DFT results

HSE06 run on near-interfacial V_O defect with one H atom added, a-HfO₂ on a-InGaZn₄O₇, 0.9 Å into the amorphous InGaZn4O7 from interface 2 (remark: one site in one model; a nearby site is lower; a lower state of another sort isn't counted; a lower structure may be missing; the passivant doesn't stay bonded at the defect; includes a wider rearrangement of the stack; not checked against measurements) finished: EB, positive when bound, relative to interstitial H 5.8 Å deep in amorphous InGaZn₄O₇, EF at the centre of the amorphous InGaZn₄O₇ gap = 1.49 eV